amorphous HfO2 with 6.7 OH per nm², reaction O-[C2H6ClSi]* + Hf(NMe2)4 → O-Hf(NMe2)3* + [C2H6ClSi]NMe2 (Hf(NMe2)4 = tetrakis(dimethylamido)hafnium) at a full inhibitor layer of dichlorodimethylsilane (bound by SiMe2Cl2 + H* → SiC2H6Cl* + HCl; 3.3 per nm²), less one molecule per cell,, 1.19 nm² cell, gas at 10 Pa
functional: transition-state theory on HSE06-D3(BJ)//r2SCAN+rVV10
remark: not checked against measurements; an unconfirmed saddle; one patch of a glass that a learned potential made; with estimated vibrations
log10 of the site-normalized net reaction rate in s⁻¹ at 150 °C, with competing channels neglected: -20.4
log10 of the site-normalized net reaction rate in s⁻¹ at 250 °C, with competing channels neglected: -17.8
log10 of the site-normalized net reaction rate in s⁻¹ at 350 °C, with competing channels neglected: -16.0

hydroxylated α-cristobalite SiO$_2$(101) (4.9 single silanols/nm²), reaction O-H* + MoCl5 → O-MoCl4* + HCl at a full inhibitor layer of (dimethylamino)trimethylsilane (bound by SiMe3(NMe2) + H* → SiC3H9* + C2H7N; 2.5 per nm²), less one molecule per cell,, 1.63 nm² cell, gas at 10 Pa
functional: transition-state theory on HSE06-D3(BJ)//r2SCAN+rVV10
remark: not checked against measurements; an unconfirmed saddle; with estimated vibrations
log10 of the site-normalized net reaction rate in s⁻¹ at 250 °C, with competing channels neglected: 1.1
log10 of the site-normalized net reaction rate in s⁻¹ at 400 °C, with competing channels neglected: 0.4
log10 of the site-normalized net reaction rate in s⁻¹ at 550 °C, with competing channels neglected: 0.0

bare W(110), reaction WOCl4 → WOCl3* + Cl* at a full inhibitor layer of aniline (bound by aniline → C6H6N* + ½ H2; 2.7 per nm²), less one molecule per cell,, 1.48 nm² cell
functional: r2SCAN+rVV10
remark: an unconfirmed saddle
TS W···Cl distance, shorter reacting contact: 2.55 Å
longer forming-or-breaking W-Cl distance at the TS: 2.72 Å

bare (100) face of TiN, reaction Mo(CO)6 → Mo(CO)5* + CO* at a full inhibitor layer of hexanethiol (bound by HexSH → C6H13S* + ½ H2; 5.6 per nm²), less one molecule per cell,, 1.78 nm² cell
functional: r2SCAN+rVV10
remark: not checked against measurements; from a constrained structure, not a true saddle
saddle-point energy relative to the isolated reactants: 5.66 eV
activation energy E$_a$ referenced to the adsorbed state: 6.21 eV
increase in TS energy caused by the inhibitor, relative to the uninhibited surface, each at its best site: 6.75 eV

clean (111) surface of copper, reaction [C4H3S]* + HfCp(NMe2)3 → NMe2* + [C4H3S]Hf(C5H5)(NMe2)2* (HfCp(NMe2)3 = (cyclopentadienyl)tris(dimethylamido)hafnium) at a full inhibitor layer of thiophene (bound by thiophene → C4H3S* + ½ H2; 4.7 per nm²), less one molecule per cell,, 1.48 nm² cell, gas at 10 Pa
functional: transition-state theory on r2SCAN+rVV10
remark: not checked against measurements; from a constrained structure, not a true saddle; the final products' energy is unknown; with estimated vibrations
log10 of the site-normalized net reaction rate in s⁻¹ at 150 °C, with competing channels neglected: -22.9
log10 of the site-normalized net reaction rate in s⁻¹ at 250 °C, with competing channels neglected: -19.0
log10 of the site-normalized net reaction rate in s⁻¹ at 350 °C, with competing channels neglected: -16.3

bare Ru(0001), HfCl4 adsorbed on a full inhibitor layer of butyltrihydroxysilane (bound by Si(nBu)(OH)3 → SiC4H11O3* + ½ H2; 5.1 per nm²), 1.57 nm² cell
functional: r2SCAN+rVV10
remark: not checked against measurements
adsorption energy for molecular (undissociated) adsorption, negative if favourable: -0.37 eV